Task: estimate the r2SCAN+U result for LaTiO3 [No. 167].
Answer: formation enthalpy -3.6 eV/atom